Simulation summary

Fe7Pt (Pmmm) / rVV10 / volume: 12.5 Å³ per atom